DFT results

aqueous cleavage of the Si-O bond of Si(CH2SiH3)(OH)2-OSiH3 (a cluster model of a low-k film or a silane's monolayer) by water, associative route in pure H₂O, 3 explicit waters in addition to the reactants
functional: ωB97M-V/SMD//B3LYP-D4
remark: this method missed its lab check
contribution of the gas-phase electronic energy to Δ‡G at T = 25 °C: 24.3 kJ mol⁻¹
continuum solvation component of the Gibbs free energy barrier at 25 °C: 10.0 kJ mol⁻¹
ΔZPE‡ at 25 °C: 15.0 kJ mol⁻¹
thermal enthalpy part of the Gibbs energy barrier at 25 °C: -6.2 kJ mol⁻¹
−TΔ‡S (25 °C): 59.1 kJ mol⁻¹

reaction in which H3PO4 cleaves the Ge–N bond of Ge(OH)3-NH2, a model fragment of an oxidised germanium nitride surface, in an aqueous medium, 3 additional explicit water molecules, 1 M etchant, associative mechanism
functional: ωB97M-V/SMD//B3LYP-D4
remark: this method missed its lab check
contribution of the gas-phase electronic energy to Δ‡G at T = 25 °C: -8.0 kJ mol⁻¹
continuum solvation component of the Gibbs free energy barrier at 25 °C: 59.8 kJ mol⁻¹
ΔZPE‡ at 25 °C: -8.7 kJ mol⁻¹
thermal enthalpy part of the Gibbs energy barrier at 25 °C: 1.0 kJ mol⁻¹
−TΔ‡S (25 °C): -2.3 kJ mol⁻¹

HCl-assisted oxidation by H2O2 in water of the Ge-Si bond in a GeH2(SiH3)-SiH3 cluster representing SiGe, 3 additional explicit water molecules, 1 M preassociated etchant, single-step oxidation
functional: ωB97M-V/SMD//B3LYP-D4
remark: this method missed its lab check; ωB97M-V's barriers for Ge and SiGe are far above those from measured etch rates
contribution of the gas-phase electronic energy to Δ‡G at T = 25 °C: 78.3 kJ mol⁻¹
continuum solvation component of the Gibbs free energy barrier at 25 °C: 13.2 kJ mol⁻¹
ΔZPE‡ at 25 °C: -2.3 kJ mol⁻¹
thermal enthalpy part of the Gibbs energy barrier at 25 °C: 0.9 kJ mol⁻¹
−TΔ‡S (25 °C): 50.6 kJ mol⁻¹

reaction of H3PO4 with AlF2(H2O)–OAl(OH)2(H2O) (model compound for Al2O3) that cleaves the Al–O linkage in aqueous solution, with 3 extra explicit water molecules and 1 M etchant, route where the new group first attaches to the metal
functional: ωB97M-V/SMD//B3LYP-D4
remark: this method missed its lab check; the metal has fewer neighbors than in many solids, so may react far more easily than its film; the metal may hold too few waters; ωB97M-V's barriers on metals are below measured ones; forms with a further bridge, which can be much lower, were left out
contribution of the gas-phase electronic energy to Δ‡G at T = 25 °C: 22.3 kJ mol⁻¹
continuum solvation component of the Gibbs free energy barrier at 25 °C: 16.1 kJ mol⁻¹
ΔZPE‡ at 25 °C: -3.7 kJ mol⁻¹
thermal enthalpy part of the Gibbs energy barrier at 25 °C: -1.7 kJ mol⁻¹
−TΔ‡S (25 °C): 2.4 kJ mol⁻¹

the aqueous cleavage of the Si-N bond of Si(NH2)2F-NHSiH3 (a cluster model of silicon nitride) by HF, 6 further explicit waters, etchant at 1 mol/L, associative path
functional: ωB97M-V/SMD//B3LYP-D4
remark: this method missed its lab check; probably overstates the barrier, as another protonated group would leave first; ωB97M-V's Si-N barriers are far below those from measured etch rates
contribution of the gas-phase electronic energy to Δ‡G at T = 25 °C: 66.8 kJ mol⁻¹
continuum solvation component of the Gibbs free energy barrier at 25 °C: -7.0 kJ mol⁻¹
ΔZPE‡ at 25 °C: -6.2 kJ mol⁻¹
thermal enthalpy part of the Gibbs energy barrier at 25 °C: 0.1 kJ mol⁻¹
−TΔ‡S (25 °C): -0.6 kJ mol⁻¹

reaction of H3PO4 with Si(OSiH3)(OH)F–OSiH3 (model compound for SiO2) that cleaves the Si–O linkage in aqueous solution, 3 additional explicit water molecules, 1 M etchant, associative mechanism
functional: ωB97M-V/SMD//B3LYP-D4
remark: this method missed its lab check
contribution of the gas-phase electronic energy to Δ‡G at T = 25 °C: -100.3 kJ mol⁻¹
continuum solvation component of the Gibbs free energy barrier at 25 °C: 78.7 kJ mol⁻¹
ΔZPE‡ at 25 °C: 11.2 kJ mol⁻¹
thermal enthalpy part of the Gibbs energy barrier at 25 °C: -4.6 kJ mol⁻¹
−TΔ‡S (25 °C): 68.9 kJ mol⁻¹

aqueous cleavage of the Si-Si bond of SiH3-SiH3 (a cluster model of silicon) by HF with H3O⁺, 3 additional explicit water molecules, 1 M preassociated etchant, direct pathway without adduct formation
functional: ωB97M-V/SMD//B3LYP-D4
remark: this method missed its lab check
contribution of the gas-phase electronic energy to Δ‡G at T = 25 °C: 181.2 kJ mol⁻¹
continuum solvation component of the Gibbs free energy barrier at 25 °C: -102.4 kJ mol⁻¹
ΔZPE‡ at 25 °C: 9.7 kJ mol⁻¹
thermal enthalpy part of the Gibbs energy barrier at 25 °C: 0.8 kJ mol⁻¹
−TΔ‡S (25 °C): 45.2 kJ mol⁻¹

the aqueous cleavage of the Si-O bond of SiF3-OB(OH)2 (a cluster model of borosilicate glass) by HF2⁻, 3 further explicit waters, etchant at 1 mol/L, associative path
functional: ωB97M-V/SMD//B3LYP-D4
remark: this method missed its lab check
contribution of the gas-phase electronic energy to Δ‡G at T = 25 °C: 43.3 kJ mol⁻¹
continuum solvation component of the Gibbs free energy barrier at 25 °C: -23.5 kJ mol⁻¹
ΔZPE‡ at 25 °C: -1.9 kJ mol⁻¹
thermal enthalpy part of the Gibbs energy barrier at 25 °C: -0.7 kJ mol⁻¹
−TΔ‡S (25 °C): 2.2 kJ mol⁻¹

aqueous cleavage of the P-O bond of [PH(O)2-OCH2CH3]⁻ by OH⁻, 3 additional explicit water molecules, 1 M etchant, associative mechanism
functional: ωB97M-V/SMD//B3LYP-D4
remark: this method missed its lab check; continuum solvation is poor at so high a charge
contribution of the gas-phase electronic energy to Δ‡G at T = 25 °C: 308.3 kJ mol⁻¹
continuum solvation component of the Gibbs free energy barrier at 25 °C: -264.9 kJ mol⁻¹
ΔZPE‡ at 25 °C: 17.0 kJ mol⁻¹
thermal enthalpy part of the Gibbs energy barrier at 25 °C: -2.6 kJ mol⁻¹
−TΔ‡S (25 °C): 59.2 kJ mol⁻¹

reaction of H3PO4 with GaF2(H2O)–OGa(OH)2(H2O) (model compound for Ga2O3) that cleaves the Ga–O linkage in aqueous solution, with 3 extra explicit water molecules and 1 M etchant, route where the new group first attaches to the metal
functional: ωB97M-V/SMD//B3LYP-D4
remark: this method missed its lab check; the metal has fewer neighbors than in many solids, so may react far more easily than its film; the metal may hold too few waters; ωB97M-V's barriers on metals are below measured ones; forms with a further bridge, which can be much lower, were left out
contribution of the gas-phase electronic energy to Δ‡G at T = 25 °C: 22.4 kJ mol⁻¹
continuum solvation component of the Gibbs free energy barrier at 25 °C: 18.8 kJ mol⁻¹
ΔZPE‡ at 25 °C: -0.8 kJ mol⁻¹
thermal enthalpy part of the Gibbs energy barrier at 25 °C: -3.8 kJ mol⁻¹
−TΔ‡S (25 °C): 7.0 kJ mol⁻¹

splitting of the Si–Si bond of the SiGe model cluster SiH(GeH3)2-SiH3 with water as both reactant and solvent, extra explicit H2O: 3, medium: pure water, mechanism: direct with no adduct
functional: ωB97M-V/SMD//B3LYP-D4
remark: this method missed its lab check
contribution of the gas-phase electronic energy to Δ‡G at T = 25 °C: 178.4 kJ mol⁻¹
continuum solvation component of the Gibbs free energy barrier at 25 °C: -71.2 kJ mol⁻¹
ΔZPE‡ at 25 °C: -1.2 kJ mol⁻¹
thermal enthalpy part of the Gibbs energy barrier at 25 °C: 0.9 kJ mol⁻¹
−TΔ‡S (25 °C): 41.4 kJ mol⁻¹

the aqueous cleavage of the Ge-O bond of GeCl3-OGeH3 (a cluster model of GeO2) by HF with H3O⁺, 3 further explicit waters, etchant at 1 mol/L, its parts already together, associative path
functional: ωB97M-V/SMD//B3LYP-D4
remark: this method missed its lab check
contribution of the gas-phase electronic energy to Δ‡G at T = 25 °C: -17.4 kJ mol⁻¹
continuum solvation component of the Gibbs free energy barrier at 25 °C: -6.5 kJ mol⁻¹
ΔZPE‡ at 25 °C: 10.8 kJ mol⁻¹
thermal enthalpy part of the Gibbs energy barrier at 25 °C: -0.6 kJ mol⁻¹
−TΔ‡S (25 °C): 61.0 kJ mol⁻¹

aqueous cleavage of the Si-Si bond of SiH2-SiH2 in the ring SiH2(SiH2)5 (a cluster model of amorphous silicon) by water, associative route in pure H₂O, 3 explicit waters in addition to the reactants
functional: ωB97M-V/SMD//B3LYP-D4
remark: this method missed its lab check
contribution of the gas-phase electronic energy to Δ‡G at T = 25 °C: 130.4 kJ mol⁻¹
continuum solvation component of the Gibbs free energy barrier at 25 °C: -45.5 kJ mol⁻¹
ΔZPE‡ at 25 °C: 0.3 kJ mol⁻¹
thermal enthalpy part of the Gibbs energy barrier at 25 °C: -0.2 kJ mol⁻¹
−TΔ‡S (25 °C): 45.1 kJ mol⁻¹

the aqueous oxidation of the Si-H bond of Si(AsH2)(SiH3)(OH)-H (a cluster model of silicon with arsenic) by peracetic acid, 3 further explicit waters, etchant at 1 mol/L, one-step oxidation
functional: ωB97M-V/SMD//B3LYP-D4
remark: this method missed its lab check
contribution of the gas-phase electronic energy to Δ‡G at T = 25 °C: 83.9 kJ mol⁻¹
continuum solvation component of the Gibbs free energy barrier at 25 °C: -25.5 kJ mol⁻¹
ΔZPE‡ at 25 °C: 2.5 kJ mol⁻¹
thermal enthalpy part of the Gibbs energy barrier at 25 °C: -1.1 kJ mol⁻¹
−TΔ‡S (25 °C): 56.3 kJ mol⁻¹

cleavage of the Si–N bond of the silicon nitride cluster model Si(NH2)3-NHSiH3 by H2SO4 in aqueous solution, associative route in 1 M pre-associated etchant with 3 extra explicit solvent waters
functional: ωB97M-V/SMD//B3LYP-D4
remark: this method missed its lab check; probably overstates the barrier, as another protonated group would leave first; ωB97M-V's Si-N barriers are far below those from measured etch rates
contribution of the gas-phase electronic energy to Δ‡G at T = 25 °C: 124.0 kJ mol⁻¹
continuum solvation component of the Gibbs free energy barrier at 25 °C: -72.6 kJ mol⁻¹
ΔZPE‡ at 25 °C: 0.1 kJ mol⁻¹
thermal enthalpy part of the Gibbs energy barrier at 25 °C: -3.9 kJ mol⁻¹
−TΔ‡S (25 °C): 7.4 kJ mol⁻¹

H3PO4-assisted hydrolysis of the B-O bond in B(OH)F-OSi(OH)3 (a borosilicate glass cluster model) in aqueous solution, 3 additional explicit water molecules, 1 M etchant, associative mechanism
functional: ωB97M-V/SMD//B3LYP-D4
remark: this method missed its lab check
contribution of the gas-phase electronic energy to Δ‡G at T = 25 °C: 21.6 kJ mol⁻¹
continuum solvation component of the Gibbs free energy barrier at 25 °C: 32.5 kJ mol⁻¹
ΔZPE‡ at 25 °C: -0.1 kJ mol⁻¹
thermal enthalpy part of the Gibbs energy barrier at 25 °C: -4.6 kJ mol⁻¹
−TΔ‡S (25 °C): 8.9 kJ mol⁻¹

F⁻-mediated splitting of GeF3-SnH3 (GeSn model cluster) at its Ge–Sn bond under aqueous conditions, 3 additional explicit water molecules, 1 M etchant, associative mechanism
functional: ωB97M-V/SMD//B3LYP-D4
remark: this method missed its lab check
contribution of the gas-phase electronic energy to Δ‡G at T = 25 °C: 127.0 kJ mol⁻¹
continuum solvation component of the Gibbs free energy barrier at 25 °C: 0.4 kJ mol⁻¹
ΔZPE‡ at 25 °C: -8.5 kJ mol⁻¹
thermal enthalpy part of the Gibbs energy barrier at 25 °C: -2.1 kJ mol⁻¹
−TΔ‡S (25 °C): 0.3 kJ mol⁻¹

OH⁻-induced Si–Si bond breaking in water at a Si(OH)-Si vertex of the H-passivated Si10 cage mimicking Si(111), with 3 extra water molecules treated explicitly, 1 mol L⁻¹ etchant, direct pathway involving no adduct
functional: ωB97M-V/SMD//B3LYP-D4
remark: this method missed its lab check; a lower path may exist
contribution of the gas-phase electronic energy to Δ‡G at T = 25 °C: 71.4 kJ mol⁻¹
continuum solvation component of the Gibbs free energy barrier at 25 °C: 6.6 kJ mol⁻¹
ΔZPE‡ at 25 °C: -6.8 kJ mol⁻¹
thermal enthalpy part of the Gibbs energy barrier at 25 °C: -4.7 kJ mol⁻¹
−TΔ‡S (25 °C): 13.9 kJ mol⁻¹

reaction of HF with Ge(OGeH3)(OH)2–OGeH3 (model compound for GeO2) that cleaves the Ge–O linkage in aqueous solution, 3 additional explicit water molecules, 1 M etchant, associative mechanism
functional: ωB97M-V/SMD//B3LYP-D4
remark: this method missed its lab check
contribution of the gas-phase electronic energy to Δ‡G at T = 25 °C: -38.5 kJ mol⁻¹
continuum solvation component of the Gibbs free energy barrier at 25 °C: 13.6 kJ mol⁻¹
ΔZPE‡ at 25 °C: 8.7 kJ mol⁻¹
thermal enthalpy part of the Gibbs energy barrier at 25 °C: -4.1 kJ mol⁻¹
−TΔ‡S (25 °C): 62.6 kJ mol⁻¹

reaction of H2SO4 with Si(OH)F2–OSiH3 (model compound for SiO2) that cleaves the Si–O linkage in aqueous solution, associative route in 1 M pre-associated etchant with 3 extra explicit solvent waters
functional: ωB97M-V/SMD//B3LYP-D4
remark: this method missed its lab check
contribution of the gas-phase electronic energy to Δ‡G at T = 25 °C: -64.5 kJ mol⁻¹
continuum solvation component of the Gibbs free energy barrier at 25 °C: 64.0 kJ mol⁻¹
ΔZPE‡ at 25 °C: 11.4 kJ mol⁻¹
thermal enthalpy part of the Gibbs energy barrier at 25 °C: -1.9 kJ mol⁻¹
−TΔ‡S (25 °C): 60.6 kJ mol⁻¹

the aqueous oxidation of the Si-Si bond of SiH(SiH3)2-SiH3 (a cluster model of silicon) by ClO⁻, 3 further explicit waters, etchant at 1 mol/L, one-step oxidation
functional: ωB97M-V/SMD//B3LYP-D4
remark: this method missed its lab check
contribution of the gas-phase electronic energy to Δ‡G at T = 25 °C: -56.0 kJ mol⁻¹
continuum solvation component of the Gibbs free energy barrier at 25 °C: 50.1 kJ mol⁻¹
ΔZPE‡ at 25 °C: 6.6 kJ mol⁻¹
thermal enthalpy part of the Gibbs energy barrier at 25 °C: 0.7 kJ mol⁻¹
−TΔ‡S (25 °C): 54.2 kJ mol⁻¹

rupture of the Al–O linkage in [Al(OH)3-OSi(OH)3]⁻, a cluster model of aluminum silicate, on reaction with HF2⁻ under aqueous conditions, with 3 extra explicit water molecules and 1 M etchant, route where the new group first attaches to the metal
functional: ωB97M-V/SMD//B3LYP-D4
remark: this method missed its lab check; continuum solvation is poor at so high a charge; the metal has fewer neighbors than in many solids, so may react far more easily than its film; the metal may hold too few waters; ωB97M-V's barriers on metals are below measured ones; forms with a further bridge, which can be much lower, were left out
contribution of the gas-phase electronic energy to Δ‡G at T = 25 °C: 80.0 kJ mol⁻¹
continuum solvation component of the Gibbs free energy barrier at 25 °C: -26.4 kJ mol⁻¹
ΔZPE‡ at 25 °C: -7.5 kJ mol⁻¹
thermal enthalpy part of the Gibbs energy barrier at 25 °C: 1.1 kJ mol⁻¹
−TΔ‡S (25 °C): -2.9 kJ mol⁻¹

the aqueous cleavage of the Si-H bond of Si(SiH3)(OH)2-H (a cluster model of silicon) by OH⁻, 3 further explicit waters, etchant at 1 mol/L, associative path
functional: ωB97M-V/SMD//B3LYP-D4
remark: this method missed its lab check
contribution of the gas-phase electronic energy to Δ‡G at T = 25 °C: 36.4 kJ mol⁻¹
continuum solvation component of the Gibbs free energy barrier at 25 °C: 4.5 kJ mol⁻¹
ΔZPE‡ at 25 °C: -1.8 kJ mol⁻¹
thermal enthalpy part of the Gibbs energy barrier at 25 °C: -2.8 kJ mol⁻¹
−TΔ‡S (25 °C): 5.9 kJ mol⁻¹

H3O⁺-assisted cleavage of the Si–O bond by HF in water for the Si(OSiH3)2Cl-OSiH3 cluster model of SiO2, associative route in 1 M pre-associated etchant with 3 extra explicit solvent waters
functional: ωB97M-V/SMD//B3LYP-D4
remark: this method missed its lab check
contribution of the gas-phase electronic energy to Δ‡G at T = 25 °C: 15.4 kJ mol⁻¹
continuum solvation component of the Gibbs free energy barrier at 25 °C: -30.2 kJ mol⁻¹
ΔZPE‡ at 25 °C: 17.1 kJ mol⁻¹
thermal enthalpy part of the Gibbs energy barrier at 25 °C: -3.1 kJ mol⁻¹
−TΔ‡S (25 °C): 69.5 kJ mol⁻¹